Computed values

ZnLi₂GeSe₄ in Pc by G0W0@r2SCAN, before the exciton -> calculated Eg (G0W0, no excitonic correction) 3.46 eV